- Al(CH3)3 on F-precovered Ru(0001) (11.8 F/nm²), A = 1.02 nm²: RPBE//rev-vdW-DF2 (remark: the same calculation in rev-vdW-DF2 missed its lab check on clean surfaces; it may split as it lands) binding energy to the surface (negative if bound) 0.32 eV
- reaction TiCpCl3(g) + 7 SiH3Cl(g) → TiSi2(s) + CpH(g) + 5 SiCl2(g) + 10 H2(g): rev-vdW-DF2 (remark: this method missed its lab check, putting depositions too far uphill) E_elec(products) − E_elec(reactants) 7.07 eV, Gibbs free energy change at 200 °C for gaseous reactants and products each at 1 bar 1.82 eV, Gibbs free energy change at 300 °C for gaseous reactants and products each at 1 bar 0.85 eV, Gibbs free energy change at 400 °C for gaseous reactants and products each at 1 bar -0.14 eV
- aqueous wet-etch step in which two HF together break the Si-O bond of the SiO2 model Si(OSiH3)3-OSiH3, 3 more waters included explicitly, 1 mol dm⁻³ etchant with its components already associated, proceeds associatively: LC-ωPBE-D3(BJ)/SMD//B3LYP-D4 (remark: this method missed its lab check; the change with temperature is unreliable) log10 of the reaction rate per bond in 1/s from the Eyring equation at 80 °C with the preassociated etchant complex at 1 M 0.4
- Ga on Si's site near the interface of SiO2 on Si(001) (model 3), 1.6 Å into the amorphous SiO2 from interface 2, at a site bonded to 4 O, Fermi level at the VBM of Si, against α-Ga and Si: DFT (r2SCAN) (remark: one site in one model; not checked against measurements) formation energy, charge state -1 3.27 eV
- gaseous W(OH)4, name: tetrahydroxotungsten: G0W0@ωB97X-D3(BJ)//ωB97X-D3(BJ) (remark: not checked against measurements) binding energy of occupied level 1, counted from the highest, with levels of like energy grouped 7.0 eV, binding energy of occupied level 2, counted from the highest, with levels of like energy grouped 11.4 eV, binding energy of occupied level 3, counted from the highest, with levels of like energy grouped 11.7 eV, binding energy of occupied level 4, counted from the highest, with levels of like energy grouped 12.2 eV, binding energy of occupied level 5, counted from the highest, with levels of like energy grouped 12.6 eV, binding energy of occupied level 6, counted from the highest, with levels of like energy grouped 13.1 eV
- dissociation of adsorbed Al(CH3CH(CH2)CH3)2(EtCp) into Al(CH3CH(CH2)CH3)(EtCp) and CH3CH(CH2)CH3, both adsorbed, on Al-terminated NiAl(100): harmonic transition-state theory on RPBE//rev-vdW-DF2 (remark: a bond is so stretched that an adsorbate may be little more than its pieces; an adsorbate's ring lies on the surface, and has nearly left its metal; no saddle was found on the path) 200 °C forward rate constant, log10(k/s⁻¹) 12.9, 300 °C forward rate constant, log10(k/s⁻¹) 13.1, 400 °C forward rate constant, log10(k/s⁻¹) 13.1
- (2×1)-reconstructed Si(100) carrying one H on every dimer atom, etch step (*Si)SiBr3 + Br(g) → *Si• + SiBr4(g) (Br• breaking the last Si-Si back bond; once the site has reacted with 2 HBr), cell area 1.18 nm²: r2SCAN+rVV10 (remark: not checked against measurements; without the halogen atom's spin-orbit coupling) initial-state adsorption energy E_ads (negative values indicate binding) -0.44 eV, reaction energy from the separated reactants to the separated products -1.65 eV
- the reaction ZrF2* + H* → ZrF* + HF* on Al-terminated D023-ZrAl3(110): harmonic transition-state theory on optB88-vdW//rev-vdW-DF2 (remark: the same calculation in rev-vdW-DF2 missed its lab check on barriers; the saddle is only one stage's, and another may be higher; DFT didn't follow the whole path) lg(kf/s⁻¹) at 200 °C, site-normalised, unit coverages -11.6, lg(kf/s⁻¹) at 300 °C, site-normalised, unit coverages -7.1, lg(kf/s⁻¹) at 400 °C, site-normalised, unit coverages -4.0, log10 of the reverse rate coefficient in s⁻¹ per surface site at 300 °C, for unit coverages of the reacting species 10.9
- bixbyite scandium oxide, Zr replacing Sc (Zr_Sc), on Sc bonded to 6 O at 2.12 Å on average, magnetization 1 μB per cell at charge 0 and 0 μB per cell at charge -1: HISS (remark: one charge is never the lowest (negative U); such values missed their lab check) ΔE_rel at q = 0, initial geometry q = -1 1.13 eV, HR factor, q = 0, starting at the q = -1 geometry 24, effective phonon energy ħΩ in charge state 0, along the 0/-1 configuration coordinate 41 meV, ΔE_rel at q = -1, initial geometry q = 0 1.01 eV, HR factor, q = -1, starting at the q = 0 geometry 21, effective phonon energy ħΩ in charge state -1, along the 0/-1 configuration coordinate 41 meV
- gas-phase reaction HfCpCl3 + Si(NH2)(OSiH3)3 → Hf(NH2)CpCl2 + SiCl(OSiH3)3, second reactant: a molecular model of an amino group on oxide; surface modeled: silicon oxynitride: ωB97X-D3(BJ) reaction entropy change ΔS at 298 K and a pressure of 1 bar -8.1 J/(mol K)
- rearranged configuration of clean monoclinic ZrO2(001) after HF adsorption at 0.9 molecules/nm², reaction HF(g) → HF(surface, split or whole), cell area 1.07 nm²: RPBE//r2SCAN+rVV10 (remark: not checked against measurements) average ΔE of reaction over the coverage range from zero to the present coverage -2.01 eV
- antipolar orthorhombic Pbca HfO2 with an yttrium cation fraction of 6.25% and a compensating oxygen-vacancy concentration of 1.56% of O sites, on a (111) polar-phase template at -3% epitaxial strain, in its own energetically favored orientation, one Hf30Y2O63 quasirandom configuration: DFT (PBEsol) (remark: not checked against measurements) relative energy with respect to the ferroelectric Pca2_1 film -11.8 meV per formula unit
- Ge(111), with one H on each top Ge atom, after replacing 0.8 H per nm² by Cl, removal of one surface atom as GeCl(g), 1.25 nm² cell: RPBE//r2SCAN+rVV10 (remark: not checked against measurements; an upper bound) minimum removal energy over the sites sampled, any ligands coming from the surface 3.47 eV
- bare Pd(111) slab, C atom (bonded to O and Mo; one of 3 alike) of intact adsorbed Mo(CO)6, coverage = 0.95/nm2: r2SCAN on r2SCAN+rVV10 geometries (remark: at best metastable, as a reacted form is lower) C Bader charge (ground state) 0.93 e, Bader charge on core-ionised C, counting the hole's positive charge 0.29 e, adsorbate's uptake of Bader electrons in response to core ionisation (overstates the charge transfer) 0.90, highest minus lowest initial-state C 1s core-level shift (CLS) among like atoms 0.11 eV
- amorphous oxide of In and Zn in the atomic ratio 2:1, O atom (neighbours Zn at 1.94 Å (which has 4 O), Zn at 1.95 Å (4 O), In at 2.08 Å (5 O)), pristine, quenched model 7, 1 eV broadening, energies calibrated against the measured ZnO peak: r2SCAN with half a core hole (remark: not checked against measurements; a learned potential made the glass) O K-edge XANES peak height (absolute cross section, peak 1 of 3) 1.21 Mb, absolute height of the 2nd of 3 peaks in the oxygen K-edge absorption spectrum 0.73 Mb, photoabsorption cross-section σ at the 3rd of 3 O K-edge peaks 0.53 Mb
- Mg_2 supported on hydroxylated α-Al2O3 (0001) with 15.3 bridging OH/nm², adsorbed without reacting with the surface: r2SCAN+rVV10 (remark: this method missed its lab check; the flat form isn't level) ΔE(upright or heaped − flat-lying) -0.02 eV
- wurtzite aluminum nitride (P63mc), Sc–Ti complex (Sc_Al–Ti_Al), charge 0, spin 1/2, about Cs symmetry, nucleus: Al with 4 N at 1.85 to 1.90 Å, 3.19 Å from the atom with the most spin, mean of 2 alike: r2SCAN on HSE06 geometries ²⁷Al quadrupolar coupling constant 2.46 MHz, spin-up minus spin-down electron count in the atom's Voronoi cell 0.005 electrons
- amorphous oxide of In and Ga in the atomic ratio 3:1, In atom (bonded to 5 O; 3.08 Å from the defect) at interstitial H (charge -1; as a hydroxyl; nearest metals In at 2.5 Å, Ga at 2.7 Å, In at 2.8 Å, In at 2.8 Å and In at 3.1 Å): LAK on r2SCAN geometries (remark: such values missed their lab check, which had only other elements; a learned potential made the glass; metals trap two of the electrons, and in HSE06 such forms are almost never as stable as charge +1; the sign means little, as η is near 1) ¹¹⁵In NQCC (C_Q) 168 MHz
- Ti2AlN (P63/mmc), interstitial Fe diffusion: optB86b-vdW on r2SCAN geometries magnetic moment of Fe at the transition state 1.32 μB
- short-circuited TiN(111)/Hf0.5Zr0.5O2(001)/TiN(111) capacitor with a polar Pca2_1 film and N-terminated electrodes, 8 cation planes thick, ordered alloy, rock-salt TiN strained to fit the film, abrupt single-domain model, polarization counted from cubic fluorite, with 1/2 O removed for each outermost cation at its top interface, polarized away from the top interface, at the interface that the polarization points toward: r2SCAN+rVV10 (remark: not checked against measurements; the film reconstructed here) O(film)–Ti(electrode) contacts per unit interface area 1.3 per nm², closest O(film)···Ti(electrode) contact 2.00 Å, mean contact distance d(O_film–Ti_electrode) 2.00 Å, Hf(film)–N(electrode) contacts per unit interface area 6.3 per nm², closest Hf(film)···N(electrode) contact 2.25 Å, mean contact distance d(Hf_film–N_electrode) 2.54 Å
- surface-fluorinated (-111)-oriented monoclinic HfO2 (fluorine areal density 18.3 nm⁻²), surface F atom (bonded to Hf, and to Zr of the adsorbate; 0.6 Å below the adsorbate-free surface's top heavy atom) beside intact adsorbed ZrCl4, coverage = 0.76/nm2: HSE06 ΔSCF on r2SCAN+rVV10 geometries (remark: its lab check passed, but had no case like this; the surface is metastable, as it has a lower form; partly dissociated, with a bond stretched by over 18%) F 1s binding energy (referenced to the vacuum level of the adsorbate-free surface, calibrated to one measured line) 691.43 eV
- amorphous In-Ga-Zn oxide (In:Ga:Zn = 1:2:1), O atom (bonded to 2 Ga and 1 Zn; 2.98 Å from the defect) at an O vacancy (charge 0; the missing O was bonded to 2 In and 1 Ga; nearest metals Zn at 1.5 Å, Ga at 1.8 Å, In at 2.2 Å, In at 2.4 Å and In at 3.7 Å): LAK on r2SCAN geometries (remark: such values missed their lab check; a learned potential made the glass) C_Q(¹⁷O) -4.95 MHz
- a-InGaZnO (In:Ga:Zn = 5:1:3), O atom (bonded to 3 In and 1 Zn; 3.57 Å from the defect) at interstitial H (charge -1; as H on metal; nearest metals In at 1.8 Å, In at 1.9 Å, Zn at 2.8 Å, Ga at 2.9 Å and Zn at 3.2 Å): DFT (r2SCAN) (remark: not checked against measurements; a learned potential made the glass; usually not the lowest form at this charge; without the cell's charged background, about 0.2 eV higher per unit of positive charge; with the core hole its sign may differ) O 1s binding energy shift without final-state effects, relative to the O average in the defect-free film -0.15 eV, change in the atom's initial-state O 1s binding energy on introducing the defect -0.06 eV
- Cu (Fm-3m), adsorbed atomic Si on the (111) surface, unreconstructed, with the A step (close-packed, with a square microfacet), on the vicinal (557) surface with terraces 12.4 Å wide, one Si per 7.6 Å of step, with Si at the step, bonded to 2 Cu of the step's foot, 2 Cu of the step's edge and 1 Cu of the terrace: RPBE on rescaled PBEsol geometries (remark: not checked against measurements) ΔE vs. lowest-energy terrace site -0.89 eV